DFT results

bare Co(0001) surface, surface Co atom (bonded to 9 Co, and to N of the adsorbate; 0.2 Å above the adsorbate-free surface's top heavy atom) beside intact adsorbed BuNH2, coverage 1.19 per nm² by r2SCAN on r2SCAN+rVV10 geometries => Bader charge of Co (ground state) 0.15 e, Bader charge of Co (with the core hole, counting its charge) 0.04 e, local spin moment of Co (ground state) 1.81 μB, local spin moment of Co (with the core hole) 0.55 μB